First-principles data

When a Ti–vacancy defect pair (Ti_Ta–v_Ta) in tantalum in Im-3m (at the global minimum of its migration energy profile) is calculated with RPBE (remark: a rival form or path lies close; the same calculation in PBEsol missed its lab check), the minimum principal component of the elastic dipole tensor (positive = expansive) is -11.1 eV, the intermediate eigenvalue of the elastic dipole tensor (positive for lattice expansion) is -9.9 eV and the largest eigenvalue of the defect force-dipole tensor (positive when the defect expands the lattice) is -9.9 eV.